DFT results

| formula | space group | system | theory | remark | result | experiment |
|---|---|---|---|---|---|---|
| trigonal Ga1 In1 S1 Se1 | P3m1 | 2D sheet, layer count 2 | PBE+D3 | - | energy of cleavage 0.29 J/m² | - |
| orthorhombic Mg3 S1 Se2 | Cmc21 | (010) surface plane, 10.8 Å thick film | PET-OMat-S (machine-learned potential) | - | surface energy σ 0.44 J/m² | - |
| monoclinic Se6 Sn2 Ti1 | C2/m | - | LDA | - | DOS near EF (about ±0.2 eV) 0.299 states/eV per atom | - |
| trigonal Al1 Ga1 In1 P3 | P3m1 | (11-20) surface plane, 9.9 Å thick film | PBE | - | valence band maximum below the vacuum level 5.40 eV | - |
| monoclinic ordered Ga0.6Al0.4Sb | Cm | Al-site Pb (site 2 of 2), 1 of 6 replaced | SevenNet-l3i5 (machine-learned potential) | - | substitution energy E_sub 0.58 eV | - |
| rhombohedral Ge1 S1 Sn1 Te1 | R3m | Sn-site In, 1 of 7 replaced | MACE-MPA-0 (machine-learned potential) | - | substitution energy E_sub 0.04 eV | - |
| tetragonal BiOI | P4/nmm | 2D sheet, 1-layer-thick film | LAK | - | valence band maximum below the vacuum level 6.57 eV | - |
| cubic Al1 Fe1 | Pm-3m | (110) surface plane, 4.0 Å thick film | PBEsol | - | DOS near EF (about ±0.2 eV) 1.010 states/eV per atom; spin polarization near the Fermi level -47.41 %; largest on-site spin moment 2.069 μ_B | - |
| AuBr | P42/ncm | sheet, 1 layer | vdW-DF-cx | - | calculated lowest direct band-gap energy E_dir 1.847 eV | - |
| monoclinic Ba1 O3 Se1 | P21/m | (100) surface plane, 8.9 Å thick film | PBEsol | - | surface energy σ 0.54 J/m² | - |
| trigonal Pb3 S2 Se1 | P-3m1 | - | PBEsol | - | bulk modulus K 58 GPa | - |
| rutile IrO2 | - | neutral Ir vacancy, 24 atoms/cell | PBE | - | DOS near EF (about ±0.4 eV) 0.538 states/eV per atom | - |
| trigonal ordered GaSe0.625S0.375 | P3m1 | Ga-site Fe (site 7 of 8), 1 of 24 replaced | PET-OMat-S+D3(BJ) (machine-learned potential) | - | substitution energy E_sub 1.82 eV | - |
| rhombohedral Bi1 Sb1 Te3 | R3m | - | PBE+D3(BJ) | - | a-axis lattice constant 4.322 Å; c 29.97 Å; ρ_calc 7.330 g cm⁻³; average nearest-neighbor distance ⟨dNN⟩ 3.058 Å; mean interlayer distance 9.990 Å | - |
| InAlO3 | R3c | - | PBE | - | C44 84.00 GPa; Poisson's ratio from the Hill-averaged bulk and shear moduli 0.263; polycrystalline longitudinal sound velocity 7.005 km/s; transverse sound velocity vt of the polycrystalline aggregate 3.974 km/s; Debye temperature (elastic) 599.8 K | - |
| LiAlO2 | P41212 | (001) surface, 9.4 Å film | r2SCAN | - | calculated bandgap energy 4.49 eV | - |
| double perovskite Sr2ZnWO6 | P21/c | - | HSE06@PBE | - | calculated lowest direct band-gap energy E_dir 5.091 eV | - |
| monoclinic Al5 As1 Ga1 Sb5 | Pm | - | PBEsol | - | ρ_calc 4.372 g cm⁻³; average nearest-neighbor distance ⟨dNN⟩ 2.598 Å; a-axis lattice constant 7.445 Å; lattice constant b 4.305 Å; c 10.53 Å; lattice angle β of the conventional cell 90.08 ° | - |
| Ta2MoWO11 | R3m | - | LDA | - | electron band mass 0.68 mₑ | - |
| HfZrO4 | Pmmn | (010) surface, 7.1 Å film | CHGNet 0.3.0 (machine-learned potential) | - | surface energy σ 0.73 J/m² | - |
| tetragonal Au2 Mn1 | I4/mmm | (001) surface plane, 13.0 Å thick film | PBEsol | - | magnetic moment 1.38 μB per atom | - |
| stishovite (SiO2) | P42/mnm | (001) surface plane, 6.7 Å thick film | PBE | doubtful: it includes the strain energy of another functional's geometry | surface energy σ 2.64 J/m² | SiO2 (amorphous): mean surface energy 0.259 J/m² (296 K, heat of solution) |
| CsKGe2I6 | R3m | - | rSCAN | doubtful: it includes the strain energy of another functional's geometry | enthalpy of mixing ΔH_mix from the R3m end members CsGeI3 and KGeI3 1.238 meV atom⁻¹ | - |
| monoclinic ordered In0.75Ga0.25P | Cm | - | r2SCAN | - | heat of formation -0.39 eV atom⁻¹ | - |